First-principles data

Mg3CoFeS5 (space group P1) / r2SCAN / site magnetic moment (max.): 3.26 Bohr magnetons / μ_0M: 0.06 T / energy of the lowest non-ferromagnetic order relative to the ferromagnetic state: -52 meV per magnetic atom
trigonal LiAg2F6 (space group P3, trigonal) / r2SCAN (remark: the magnetic order is undecided) / site magnetic moment (max.): 0.94 Bohr magnetons / μ_0M: 0.03 T
monoclinic Ni2Au (space group P2/c, monoclinic) / r2SCAN (remark: the magnetic order is undecided) / site magnetic moment (max.): 0.85 Bohr magnetons / μ_0M: 0.44 T / unsigned degree of spin polarisation at E_F: 62 % / energy of the lowest non-ferromagnetic order relative to the ferromagnetic state: 0.0 meV per magnetic atom
hexagonal Sr3MnSbF5 (space group P6_3mc, hexagonal) / r2SCAN+U / site magnetic moment (max.): 3.96 Bohr magnetons / μ_0M: 0.00 T / energy of the lowest non-ferromagnetic order relative to the ferromagnetic state: -85 meV per magnetic atom
Ni2Pd5Sb (space group I4/mmm) / r2SCAN / site magnetic moment (max.): 1.00 Bohr magnetons / μ_0M: 0.00 T / unsigned degree of spin polarisation at E_F: 0.00 % / energy of the lowest non-ferromagnetic order relative to the ferromagnetic state: -7 meV per magnetic atom
tetragonal Cr7Ge (space group P-4m2, tetragonal) / PBEsol / site magnetic moment (max.): 1.12 Bohr magnetons / μ_0M: 0.27 T / unsigned degree of spin polarisation at E_F: 30 %
VAu5BeSb3 (space group C2/m) / r2SCAN+rVV10 / site magnetic moment (max.): 2.09 Bohr magnetons / μ_0M: 0.00 T / unsigned degree of spin polarisation at E_F: 0.00 % / energy of the lowest non-ferromagnetic order relative to the ferromagnetic state: -126 meV per magnetic atom
orthorhombic GdIrO3 (space group Cmcm, orthorhombic) / r2SCAN / site magnetic moment (max.): 6.84 Bohr magnetons / μ_0M: 0.00 T / energy of the lowest non-ferromagnetic order relative to the ferromagnetic state: -1 meV per magnetic atom
hexagonal ScB (space group P-6m2, hexagonal) / r2SCAN (remark: the magnetic order is undecided) / site magnetic moment (max.): 0.43 Bohr magnetons / μ_0M: 0.10 T / unsigned degree of spin polarisation at E_F: 5 % / energy of the lowest non-ferromagnetic order relative to the ferromagnetic state: 1 meV per magnetic atom
rhombohedral Y4FeAs4O (space group R-3m, rhombohedral) / r2SCAN+rVV10 (remark: the magnetic order is undecided) / site magnetic moment (max.): 0.96 Bohr magnetons / μ_0M: 0.00 T / unsigned degree of spin polarisation at E_F: 0.00 % / energy of the lowest non-ferromagnetic order relative to the ferromagnetic state: -2 meV per magnetic atom
monoclinic YOsO4 (space group Pc, monoclinic) / HSE06 / site magnetic moment (max.): 1.25 Bohr magnetons / μ_0M: 0.00 T / energy of the lowest non-ferromagnetic order relative to the ferromagnetic state: -162 meV per magnetic atom
RbFeRh2O6 (space group R-3) / r2SCAN+U (remark: the magnetic order is undecided) / site magnetic moment (max.): 3.88 Bohr magnetons / μ_0M: 0.22 T / unsigned degree of spin polarisation at E_F: 100 % / energy of the lowest non-ferromagnetic order relative to the ferromagnetic state: -10 meV per magnetic atom
triclinic Ir2SiO7 (space group P1, triclinic) / r2SCAN+rVV10 (remark: the magnetic order is undecided) / site magnetic moment (max.): 0.57 Bohr magnetons / μ_0M: 0.00 T / unsigned degree of spin polarisation at E_F: 0.00 % / energy of the lowest non-ferromagnetic order relative to the ferromagnetic state: -4 meV per magnetic atom
hexagonal CuFeSc2O5 (space group P-6m2, hexagonal) / r2SCAN+U / site magnetic moment (max.): 3.76 Bohr magnetons / energy of the lowest non-ferromagnetic order relative to the ferromagnetic state: -247 meV per magnetic atom
rhombohedral CrGa (space group R-3m, rhombohedral) / r2SCAN / site magnetic moment (max.): 2.98 Bohr magnetons / μ_0M: 0.03 T / unsigned degree of spin polarisation at E_F: 45 %
KCrVOS2 (space group Imma) / r2SCAN / site magnetic moment (max.): 2.23 Bohr magnetons / μ_0M: 0.00 T / energy of the lowest non-ferromagnetic order relative to the ferromagnetic state: -211 meV per magnetic atom
monoclinic Ti2V2O7 (space group C2/m, monoclinic) / r2SCAN+U / site magnetic moment (max.): 1.53 Bohr magnetons / μ_0M: 0.00 T / energy of the lowest non-ferromagnetic order relative to the ferromagnetic state: -3 meV per magnetic atom
orthorhombic EuNi3N3 (space group Pmm2, orthorhombic) / r2SCAN (remark: the magnetic order is undecided) / site magnetic moment (max.): 6.50 Bohr magnetons / μ_0M: 0.49 T / unsigned degree of spin polarisation at E_F: 66 %
triclinic Ca3IrO5 (space group P-1, triclinic) / r2SCAN+rVV10 / site magnetic moment (max.): 0.48 Bohr magnetons / μ_0M: 0.00 T / energy of the lowest non-ferromagnetic order relative to the ferromagnetic state: -5 meV per magnetic atom
monoclinic La2FeRhO6 (space group P2_1/c, monoclinic) / r2SCAN+U / site magnetic moment (max.): 3.92 Bohr magnetons / μ_0M: 0.00 T / energy of the lowest non-ferromagnetic order relative to the ferromagnetic state: -13 meV per magnetic atom
tetragonal Mn2Pd (space group I4/mmm, tetragonal) / r2SCAN+rVV10 / site magnetic moment (max.): 3.93 Bohr magnetons / μ_0M: 0.00 T / unsigned degree of spin polarisation at E_F: 0.00 % / energy of the lowest non-ferromagnetic order relative to the ferromagnetic state: -281.6 meV per magnetic atom
rhombohedral YMo3(BO3)4 (space group R32, rhombohedral) / r2SCAN+U (remark: the magnetic order is undecided) / site magnetic moment (max.): 1.79 Bohr magnetons / μ_0M: 0.00 T / energy of the lowest non-ferromagnetic order relative to the ferromagnetic state: -2 meV per magnetic atom
BaAlO4 (space group P1) / r2SCAN (remark: the magnetic order is undecided) / site magnetic moment (max.): 0.35 Bohr magnetons / μ_0M: 0.05 T
orthorhombic Zn2Ru2O5 (space group Cmc2_1, orthorhombic) / r2SCAN (remark: the magnetic order is undecided) / site magnetic moment (max.): 0.62 Bohr magnetons / μ_0M: 0.00 T / unsigned degree of spin polarisation at E_F: 0.00 %